Computed values

crystal & space group & theory & volume [Å³ per atom] \\
\hline
MgAl3Sc2Cd2 & Immm, No. 71 & r²SCAN-L & 19.2 \\